Simulation summary

formula, symmetry, system, method, remark, result
double Cl substitution at adjacent upper and lower S sites of an isolated 2H-MoS₂ monolayer, -, -, r2SCAN+rVV10, such values missed their lab check, (−1/0) CTL above the VBM 2.06 eV; (−1/0) CTL below the CBM -0.29 eV; (0/-1) charge transition level relative to the vacuum level -4.10 eV
disilicon dinitride oxide (Si₂N₂O), #36, "point defect Fe(Si), most stable geometry for each charge state", DFT-r2SCAN, not checked against measurements, (−1/0) CTL above the VBM 1.05 eV; pressure coefficient of the (0/-1) transition level relative to the valence band maximum 43 meV/GPa; ∂(E_CBM − ε(0/-1))/∂P 23 meV/GPa
monoclinic hafnia, -, "point defect V(Hf), total magnetization (μB): 1 for q = -3, 0 for q = -4", HISS, one charge is never the lowest (negative U); this method missed its lab check, (−4/−3) CTL above the VBM 2.52 eV; (−4/−3) CTL below the CBM 4.05 eV
boron nitride (BN), #216, point defect Y(B), DD-RSH-CAM, not converged with the cell's size, (0/+1) CTL above the VBM 0.72 eV; (0/+1) CTL below the CBM 5.82 eV